Computed values

formula  system  functional  remark  result
CCHCH2CHCCHCHC adsorbed on Pt(111)  -  rev-vdW-DF2  this method missed its lab check  ΔEf [CH4(g)/H2(g) reference] 7.75 eV
HCOO adsorbed on Mo(110) precovered with 2.3 (EtCp) per nm²  1.75 nm² cell  optB88-vdW//rev-vdW-DF2  the same calculation in rev-vdW-DF2 missed its lab check on clean surfaces  formation energy (gas-phase references: H2O, CH4, H2) -0.21 eV
interstitial O in amorphous In-Ga-Zn oxide (In:Ga:Zn = 1:3:2)  at a site where it rests at charge 0 as a peroxide ion, with O bonded to Ga at 1.88 Å, Zn at 2.05 Å, and O bonded to Zn at 2.13 Å, In at 2.21 Å, Fermi level at the conduction band minimum, against ½O2  HSE06 (relaxed in HSE06)  a learned potential made the glass; not checked against measurements, and a related check on crystals missed; one site in one model  E^f (q = -1) 0.20 eV
adsorbed SiH3 on Me-amd-precovered (2.5 nm⁻²) Rh(111)  1.57 nm² cell, Me-amd: N,N'-dimethylacetamidinate  r2SCAN+rVV10//rev-vdW-DF2  the same calculation in rev-vdW-DF2 missed its lab check on clean surfaces; a bond is so stretched that an adsorbate may be little more than its pieces; the slab's lower magnetic state isn't used  ΔEf [SiH4(g)/H2(g) reference] -2.71 eV
adsorbed Al(CH3)2BrCl on the Al-terminated ZrAl3(110) slab in the D0₂₃ structure  -  r2SCAN+rVV10//rev-vdW-DF2  the same calculation in rev-vdW-DF2 missed its lab check  E_form (ref. Al(s), HBr(g), CH4(g), HCl(g), H2(g)) -2.84 eV
substitutional N at the O site near the interface between SiO2 and the polar faces of 4H-SiC  0.9 Å into the amorphous SiO2 from interface 1, the Si face, (0001), of 4H-SiC against SiO2, at a site bonded to 2 Si, Fermi level at the VBM of 4H-SiC, against N2 molecules and O2 molecules  HSE06 hybrid DFT  one site in one model; its rebonding leaves an atom further out short of a bond; not checked against measurements  defect formation energy E_f for q = +1 5.37 eV
atomic H on Al(CH3)-precovered (4.9 nm⁻²) Al/Ni-terminated NiAl(110)  1.64 nm² surface supercell  RPBE//rev-vdW-DF2  the same calculation in rev-vdW-DF2 missed its lab check on clean surfaces  reaction energy of formation from gaseous H2 -0.01 eV
interstitial O near the interface of HfO2 on GaN(0001)  0.3 Å into the GaN from interface 1, the Ga face, (0001), of GaN against HfO2, bonded to 1 Ga + 1 N at charge 0, bonded to 1 Ga + 2 Hf at charge -2, Fermi level at the VBM of GaN, against O2 molecules  HSE06 hybrid DFT  one site in one model; the defect moves or rebonds away from this site; its depth differs with its charge; not checked against measurements  defect formation energy E_f for q = -1 2.44 eV; defect formation energy E_f for q = -2 2.97 eV